Computed values

According to PBEsol, CaVO₃ (#161) (at the lattice parameters of CaNbO₃) has a density of states within about 0.2 eV of the Fermi level of 0.406 states/eV per atom, a spin polarisation near the Fermi level of 98.79 % and a largest spin moment on one atom of 0.815 μB. At the r2SCAN level, D03 Cu₃Al shows a density of states within about 0.2 eV of the Fermi level of 0.257 states/eV per atom, a mean Fermi velocity of 12.19 10⁵ m/s, a shear modulus (Hill average) of 43.98 GPa, a Young's modulus (Hill average) of 120.2 GPa, an elastic constant C11 of 158.8 GPa and an elastic constant C12 of 146.2 GPa. Measurements on Cu3Al (bcc, Im-3m) find a Young's modulus of 81.4 GPa (polycrystal, 873 K). At the r2SCAN level, Pb2GeSi (P3m1) shows a density of states within about 0.2 eV of the Fermi level of 0.377 states/eV per atom. According to N12, YRhNiB₂C (#119) has a density of states within about 0.2 eV of the Fermi level of 0.234 states/eV per atom. At the r2SCAN+SOC level, MgTaN₂ (#141) shows a density of states within about 0.2 eV of the Fermi level of 0.200 states/eV per atom. At the PBEsol level, MgHf₂Au₃ (#123) (7.5 GPa) shows a density of states within about 0.2 eV of the Fermi level of 0.699 states/eV per atom. At the LDA level, NbMo2 (Cmmm) shows a density of states within about 0.2 eV of the Fermi level of 0.537 states/eV per atom. At the r2SCAN level, Cu₂ZnPbTe₄ (#121) shows a density of states within about 0.2 eV of the Fermi level of 0.270 states/eV per atom.